Computed values

We ran MACE-MPA-0+D3(BJ) (machine-learned potential) on tetragonal sodium tetraselenophosphate (Na$_{3}$PSe$_{4}$) (P$\bar{4}$2$_{1}$c) and found that its volume is 23.2 Å³/atom.
When a sheet of alpha-tin(II) oxide (1 layer) is calculated with DFT-LDA, the electron affinity is 2.72 eV. In experiments on SnO (P4/nmm), the electron affinity is 3.8 eV (printed film about 4 nm thick, UPS).
We ran r²SCAN on a (001) film of ScAu$_{2}$ (about 13 Å thick) and found that its density of states within about 0.2 eV of the Fermi level is 0.625 states/eV per atom.
We ran PBE+D3(BJ) on a sheet of 1T-TiSe2 (P-3m1) (3 layers) and found that its work function is 5.34 eV.
We ran GGA-PBEsol on the (010) surface of CoNiCu (Imm2) (8.8 Å film) and found that its net moment is 0.78 μB/atom.
We ran HSE on GeSi2 (P3m1) and found that its computed smallest direct gap is 1.915 eV.
When the (100) surface of RuNi3 (Pmmn) (8.2 Å film) is calculated with PET-OMat-S (machine-learned potential), the surface energy is 2.04 J/m2.
When a neutral N vacancy (V$_{N}$) (site 3 of 3) in hexagonal Ta$_{2}$Nb$_{3}$N$_{5}$ (P$\bar{6}$m2) (40-atom cell, from the pure elements) is calculated with r2SCAN+D3(BJ)-ATM, the defect formation energy is 5.03 eV.